When holmium orthoferrite (HoFeO₃) is calculated with Meep, on r2SCAN+U with the gap of HSE06, the wire-grid extinction ratio at 193 nm is 18.8 dB and the wire-grid transmittance at 193 nm is 36 %.